formula	symmetry	case	functional	computed smallest direct gap [eV]
La5As4Bi	I4/mmm	(110) surface, 6.2 Å film	HSE12s	0.225
Cs₂Ge₃Te₅	No. 12	(010) slab, film thickness 4.3 Å	HISS	1.160
BaCdBiF	-	(100)-oriented film, about 9 Å thick, orientation given in the ordered crystal's axes, with arsenic in place of the outermost bismuth	PBEsol	0.522
KSnH	P21/m	(010) surface, 11.4 Å film	HSE06	0.776